DFT results

| crystal | system | theory | remark | result |
|---|---|---|---|---|
| orthorhombic antipolar HfO2 (space group No. 61, Pbca) containing lanthanum on 6.25% of its cation sites and charge-balancing oxygen vacancies on 1.56% of its O sites | in-plane lattice fixed to the polar phase's (001) plane at +1% biaxial strain, most stable orientation of this phase, one Hf30La2O63 special quasirandom structure | HSE06 on r²SCAN+rVV10 geometries | not checked against measurements | calculated VBM–CBM gap (counting any defect levels) 5.2 eV |
| bilayer GaSe-type In2SSe, AbbA CbbC stacking, top layer flipped relative to the bottom one so that Se faces Se, top layer Se-In-In-S from the bottom | sites labeled bottom to top, uppercase for anions and lowercase for cations | LDA | not checked against measurements | calculated VBM–CBM gap 1.1 eV |
| polar orthorhombic (Pca21) HfO2 with Er on 6.25% of the cation sites and compensating vacancies on 1.56% of the O sites | (001) epitaxial film, -2% biaxial strain, alloy modeled by one Hf30Er2O63 SQS, polarization reversal of 32 formula units along the lowest path found without constraints | HSE06 on r²SCAN+rVV10 geometries | 4f levels left out | calculated VBM–CBM gap (at the transition state) 5.1 eV |
| SnSSe-on-SnSe2 bilayer, AbC BcA stacked, with the SnSSe layer ordered Se-Sn-S upward | sites labeled bottom to top, uppercase for anions and lowercase for cations, strained to the same lattice parameter | rev-vdW-DF2 | not checked against measurements | calculated VBM–CBM gap 0.4 eV |
| polar orthorhombic (Pca21) HfO2 with Ho on 18.8% of the cation sites and compensating vacancies on 4.69% of the O sites | stress-free, one quasi-random Hf26Ho6O61 cell | PBEsol | not checked against measurements; the polar phase is strongly distorted; 4f levels left out | calculated VBM–CBM gap (counting any defect levels) 3.9 eV |
| ZrO2 in the polar orthorhombic Pca2₁ phase with Al on 6.25% of the cation sublattice, layered by filling adjacent cation planes ⊥ b in turn, and charge-compensating vacancies on 1.56% of O sites | variable-cell relaxation to zero stress, Zr30Al2O63 supercell | HSE06 on r²SCAN+rVV10 geometries | not checked against measurements | calculated VBM–CBM gap (counting any defect levels) 5.3 eV |
| Co-substituted ZnO in the rocksalt structure (Co cation-site fraction 4.17%) | stress-free, Zn46Co2O48 SQS supercell, one configuration | HSE06 on r²SCAN+rVV10 geometries | this method missed its lab check | calculated VBM–CBM gap (counting any defect levels) 2.5 eV |
| orthorhombic antipolar HfO2 (space group No. 61, Pbca) containing scandium on 6.25% of its cation sites and charge-balancing oxygen vacancies on 1.56% of its O sites | in-plane lattice fixed to the polar phase's (111) plane at +2% biaxial strain, most stable orientation of this phase, one Hf30Sc2O63 special quasirandom structure | HSE06 on r²SCAN+rVV10 geometries | not checked against measurements | calculated VBM–CBM gap (counting any defect levels) 5.1 eV |
| charge-compensated Ba-doped Hf0.75Zr0.25O2, space group Pbcn (No. 60), 3.12% cation-site doping, 1.56% of O sites vacant | stress-free, Hf23Zr8BaO63 SQS supercell, one configuration | HSE06 on r²SCAN+rVV10 geometries | not checked against measurements | calculated VBM–CBM gap (counting any defect levels) 5.5 eV |
| polar orthorhombic (Pca21) ZrO2 with Gd on 12.5% of the cation sites and compensating vacancies on 3.12% of the O sites | (001) epitaxial film, +2% biaxial strain, alloy modeled by one Zr28Gd4O62 SQS, polarization reversal of 32 formula units along the lowest path found without constraints | HSE06 on r²SCAN+rVV10 geometries | a more distorted form of the stress-free polar phase is lower; 4f levels left out | calculated VBM–CBM gap (at the transition state) 4.9 eV |
| antiparallel bilayer of H-WTe2 on HfS2 in AbC BaB stacking | sites labeled bottom to top, uppercase for anions and lowercase for cations, strained to the same lattice parameter | rev-vdW-DF2 | not checked against measurements; rough, as the gap is nearly or fully closed; a negative gap means that bands overlap | calculated VBM–CBM gap 0.0 eV |
| polar orthorhombic (Pca21) HfO2 with In on 6.25% of the cation sites and compensating vacancies on 1.56% of the O sites | uniform switching with polar-spacer interchange, (111) film, ε_biax = 0%, one quasirandom Hf30In2O63 cell | HSE06 on r²SCAN+rVV10 geometries | another path to the same state is lower | calculated VBM–CBM gap (at the transition state) 5.0 eV |
| wurtzite Zn0.67Mg0.33O with Sc on 8.33% of the cation sites and compensating vacancies on 4.17% of the cation sites | stress-free, one quasi-random Zn26Mg16Sc4O48 cell | HSE06 | this method missed its lab check | calculated VBM–CBM gap (counting any defect levels) 3.2 eV |
| Sr5Ti4O13 in the Ruddlesden-Popper structure with lanthanum on strontium sites and aluminum on titanium sites (2 La and 2 Al in 2 formula units) | lowest-energy arrangement identified, zero stress, space group P-1 | LDA | not checked against measurements | calculated VBM–CBM gap 1.9 eV |
| layered hexagonal (held flat) AlN with In on 16.7% of the cation sites and Y on 16.7% of the cation sites | stress-free, one quasi-random Al32In8Y8N48 cell | PBEsol | the same calculation in HSE06 missed its lab check | calculated VBM–CBM gap (counting any defect levels) 1.6 eV |
| polar orthorhombic (Pca21) HfO2 with Eu on 12.5% of the cation sites and compensating vacancies on 3.12% of the O sites | stress-free, one quasi-random Hf28Eu4O62 cell, lowest unconstrained path found for polarization reversal in 32 formula units | HSE06 on r²SCAN+rVV10 geometries | 4f levels left out | calculated VBM–CBM gap (at the transition state) 5.4 eV |
| zinc-blende-type GaN alloyed with Mg and Ge at cation fractions of 25% and 25%, respectively | stress-free, Ga24Mg12Ge12N48 SQS supercell, one configuration | LDA | the same calculation in HSE06 missed its lab check | calculated VBM–CBM gap (counting any defect levels) 1.3 eV |
| polar orthorhombic Hf0.5Zr0.5O2 (space group Pca2₁) | (011) epitaxial film, -1% biaxial strain, alloy modeled by one Hf16Zr16O64 SQS, polarization reversal of 32 formula units along the lowest path found without constraints | HSE06 on r²SCAN+rVV10 geometries | - | calculated VBM–CBM gap (at the transition state) 5.8 eV |
| Sc-doped m-ZrO2 (P21/c), 12.5 cat% Sc, with 3.12% compensating O vacancies | in-plane lattice fixed to the polar phase's (001) plane at 0% biaxial strain, most stable orientation of this phase, one Zr28Sc4O62 special quasirandom structure | r²SCAN+rVV10 | not checked against measurements | calculated VBM–CBM gap (counting any defect levels) 3.9 eV |
| Cd-doped layered hexagonal ZnO (8.33% of cation sites, layers held flat) | in-plane lattice fixed to that of wurtzite (0001) at 0% biaxial strain, one Zn44Cd4O48 special quasirandom structure | HSE06 on r²SCAN+rVV10 geometries | this method missed its lab check | calculated VBM–CBM gap (counting any defect levels) 2.7 eV |
| α-PbO2-type TiO2 with 2 In and 1 W both substituting for Ti per 16 formula units | stress-free P1 structure, lowest-energy arrangement identified | HSE06 on r²SCAN+rVV10 geometries | not checked against measurements; the α-PbO2-type cell's phonons weren't tested | calculated VBM–CBM gap 4.2 eV |
| HfO2 (polar orthorhombic, No. 29) doped with Ba and Mo on 6.25% and 6.25% of the cation sites respectively | stress-free, one SQS (Hf28Ba2Mo2O64), homogeneous switching, polar layers become spacers and spacers become polar | HSE06 on r²SCAN+rVV10 geometries | - | calculated VBM–CBM gap (at the transition state) 3.2 eV |
| wurtzite Al0.75Sc0.25N in which Ti replaces 8.33% of the cations and C replaces 8.33% of the anions | stress-free, Al32Sc12Ti4C4N44 SQS supercell, one configuration | PBEsol | the same calculation in HSE06 missed its lab check | calculated VBM–CBM gap (counting any defect levels) 2.4 eV |
| layered hexagonal (held flat) AlN with O on 6.25% of the anion sites and compensating vacancies on 2.08% of the cation sites | clamped to the wurtzite phase's (0001) plane at +3% biaxial strain, Al47N45O3 cell | HSE06 on r²SCAN+rVV10 geometries | this method missed its lab check | calculated VBM–CBM gap (counting any defect levels) 4.9 eV |